Simulation summary

At the r2SCAN+D3(BJ)-ATM level, a Na atom occupying a Ca lattice site (Na_Ca) (site 3 of 3) in CaSiO₃-walstromite (1/6 substitution) shows a total spin moment ms of the cell of 1 μB and a largest atomic spin magnetic moment of 0.410 μB.
At the r2SCAN+D3(BJ)-ATM level, a neutral H interstitial in MgCdZn4Te6 (space group P1) (36-atom cell) shows a total spin moment ms of the cell of 1 μB and a largest atomic spin magnetic moment of 0.142 μB.
At the LDA level, a Cl atom occupying a Se lattice site (Cl_Se) in a sheet of ordered MoS₀.₅Se₀.₅Te (1/6 substitution) (remark: doubtful: it includes the strain energy of another functional's geometry) shows a substitution energy of 0.6 eV.
At the MS-PBEl level, a neutral S monovacancy (V_S) (site 4 of 6) in WTa₃S₆Te₂ (space group P1, #1) (24-atom supercell) shows an electronic density of states near the Fermi level (within about 0.4 eV) of 0.488 states/eV per atom.